Calculated properties

Compound	Space group	System	Method	Nearest-neighbour Pt–As distance, charge state +1 [Å]	Displacement of Pt from the lattice site in charge state +1 [Å]	Nearest-neighbour Pt–As distance, charge state 0 [Å]	Displacement of Pt from the lattice site in charge state 0 [Å]	Nearest-neighbour Pt–As distance, charge state -1 [Å]	Displacement of Pt from the lattice site in charge state -1 [Å]
Al₃InAs₄	P4̄3m	Pt replacing Al, alloy with an ordered atomic arrangement	HSE06 hybrid DFT	2.43	0.07	2.43	0.12	2.44	0.00